Calculated properties

According to RPBE//r2SCAN+rVV10, the clean Ir(111) surface after uptake of 15.7 Cl atoms/nm² (0.76 nm² supercell) (remark: a rebuilt layer, which a real surface needn't reach; r2SCAN+rVV10 missed its lab check on level shifts) has a WF of 6.90 eV and a work function change relative to the unmodified surface of 1.54 eV.
At the rev-vdW-DF2//r2SCAN+rVV10 level, the clean Cu(111) surface after uptake of 4.6 Cl atoms/nm² (0.66 nm² supercell) (remark: r2SCAN+rVV10 missed its lab check on level shifts) shows a WF of 5.33 eV and a work function change relative to the unmodified surface of 0.27 eV.
According to rev-vdW-DF2, F/Ru(0001) adlayer system with atomic F (supercell area of 1.02 nm²) (remark: at best metastable in rev-vdW-DF2; a forced packing, past saturation) has a φ (coverage 21.6 nm⁻²) of 8.57 eV and a mean atoms-in-molecules (Bader) net charge per adsorbate at 21.6 per square nanometre of -0.45 e.
At the RPBE//r2SCAN+rVV10 level, the clean Mo(100) surface after uptake of 1.3 N atoms/nm² (0.79 nm² supercell) (remark: r2SCAN+rVV10 missed its lab check on level shifts; r2SCAN+rVV10's magnetism here may be an artefact) shows a WF of 3.72 eV and a work function change relative to the unmodified surface of -0.18 eV.
At the PBEsol on rescaled r2SCAN geometries level, an unsupported (001) film with a thickness of 1.7 nm, made of titanium disilicide in Fddd (slab of 8 atomic planes plus an ordered array of 5.1 nitrogen adatoms per nm² on the upper face, indexed with a shortest and c longest) (remark: this method missed its lab check on elements' work functions) shows a WF (avg. of top and bottom faces) of 4.06 eV.
At the rev-vdW-DF2 level, surface-bound BH on the (111) facet of platinum (supercell area of 1.29 nm²) shows a φ (coverage 7.0 nm⁻²) of 5.61 eV, a mean atoms-in-molecules (Bader) net charge per adsorbate at 7.0 per square nanometre of 0.50 e, a φ (coverage 9.3 nm⁻²) of 5.51 eV, a mean atoms-in-molecules (Bader) net charge per adsorbate at 9.3 per square nanometre of 0.49 e, a φ (coverage 11.7 nm⁻²) of 5.38 eV and a mean atoms-in-molecules (Bader) net charge per adsorbate at 11.7 per square nanometre of 0.47 e.
At the rev-vdW-DF2 level, atomic Ti overlayer on the N-Ti co-terminated (100) face of TiN (supercell area of 1.07 nm²) (remark: the program warned about an electronic state) shows a φ (coverage 14.9 nm⁻²) of 3.95 eV and a mean atoms-in-molecules (Bader) net charge per adsorbate at 14.9 per square nanometre of 0.23 e.
At the rev-vdW-DF2//r2SCAN+rVV10 level, the clean Al(111) surface after uptake of 3.6 H atoms/nm² (0.83 nm² supercell) (remark: r2SCAN+rVV10 missed its lab check on level shifts) shows a WF of 4.43 eV and a work function change relative to the unmodified surface of 0.19 eV.